Computed values

Q: What does PBE give for the neutral point defect Va_Si (site 3 of 11) in GeSi11 [P3m1] (48-atom host supercell, Si-rich regime) (remark: doubtful: it includes the strain energy of another functional's geometry)?
A: The E_f is 3.21 eV.

Task: estimate the PBEsol result for HfTiV2O8 [P1].
Answer: formation energy from the elements -2.88 eV atom⁻¹

Q: What does PET-MAD-S 1.6 (machine-learned potential) give for a (100)-oriented surface of LaIrSi3 [I4mm] (film thickness 8.6 Å)?
A: The surface energy is 1.29 J/m².

Q: What does LDA give for a (100)-oriented surface of Zr3Ga2 [P4/mbm] (film thickness 7.3 Å)?
A: The calculated band-gap energy is 0.00 eV.

Q: What does PBE+D3(BJ) give for the neutral point defect Va_Se in Se [P3121] (biaxially strained by -1% in the (0001) plane, supercell of 27 atoms, pure-element chemical potentials) (remark: doubtful)?
A: The E_f is 1.37 eV.

Task: estimate the PBEsol result for a sheet of Mo2TeS3.
Answer: electron affinity 3.84 eV

Q: What does PBE+D3(BJ) give for a sheet of 6R-TaS2 [R3m] (3 ML)?
A: The calculated band-gap energy is 0.00 eV.

Task: estimate the PBE result for a (11-20)-oriented surface of LiCdSn [P63/mmc] (film thickness 9.6 Å).
Answer: D(E) averaged from about 0.2 eV below to about 0.2 eV above EF 0.333 states/eV per atom

Q: What does RPBE give for GeSc2TiO6 [R3] (remark: doubtful: it includes the strain energy of another functional's geometry)?
A: The formation energy from the elements is -2.62 eV atom⁻¹.

Task: estimate the r2SCAN result for MnS2 [P-1] (remark: doubtful).
Answer: conduction-band effective mass 4.45 m₀

Task: estimate the PBEsol result for the point defect N_O (6-fold site) in Ba3SrNb2O9 [P-3m1] (1 of 18 replaced).
Answer: energy of substitution 5.11 eV

Task: estimate the PBEsol result for CdMgZnO3 [P1].
Answer: calculated band-gap energy 0.98 eV

Q: What does PBEsol give for a (11-20)-oriented surface of InAlSb2 [P3m1] (film thickness 11.2 Å)?
A: The mean nearest-neighbour distance is 2.699 Å, the slab thickness between the outermost nuclei is 9.677 Å and the closest atom–atom distance is 2.638 Å.

Q: What does MACE-MPA-0 (machine-learned potential) give for a (11-20)-oriented surface of Ga5P2As3 [R3m] (film thickness 5.9 Å)?
A: The surface energy is 0.63 J/m².

Task: estimate the LDA result for the (100) surface of NiCo2Si6 [Immm] (5.7 Å film).
Answer: D(E) averaged from about 0.2 eV below to about 0.2 eV above EF 0.480 states/eV per atom

Task: estimate the r2SCAN result for the neutral point defect Va_Mg in NaMgAs [P4/nmm] (periodic cell with 48 atoms).
Answer: average nearest-neighbor outward relaxation at the defect site 0.111 Å and largest displacement of a host atom 0.236 Å

Task: estimate the HSE06@PBE result for a sheet of 2H-WTe2 [P63/mmc] (3 ML).
Answer: VBM depth below vacuum 4.63 eV

Q: What does SevenNet-0 (machine-learned potential) give for the (0001) surface of α-quartz SiO2 [P3221] (9.1 Å film)?
A: The surface energy is 2.21 J/m².
As measured, SiO2 (quartz, P3121) has a mean surface energy of 0.78 J/m² (powder).

Task: estimate the PBEsol result for a (100) film of YPO4 (about 10 Å thick).
Answer: VBM depth below vacuum 7.31 eV

Q: What does r2SCAN give for a (010)-oriented surface of SnGeSi4 [Imm2] (hydrogen-terminated film, 8.1 Å thick)?
A: The VBM depth below vacuum is 4.65 eV.

Q: What does HSE06@PBE give for RbLaO2 [R-3m]?
A: The calculated Eg^dir is 5.052 eV.

Q: What does PBE give for TiTaSi2 [Immm]?
A: The D(E) averaged from about 0.2 eV below to about 0.2 eV above EF is 0.477 states/eV per atom.

Q: What does PBEsol give for N substituting for Se in Cd2SeTe [R3m] (25% N)?
A: The a is 4.271 Å, the lattice constant c is 21.85 Å, the mean dopant-site bond length (CN = 4) is 2.173 Å and the ΔV_atom/V_atom is -7.846 %.

Task: estimate the PBE result for a (110)-oriented surface of periclase (MgO) (film thickness 9.0 Å).
Answer: electron affinity 2.64 eV
As measured, MgO (Fm-3m) has an electron affinity of 1.2 eV.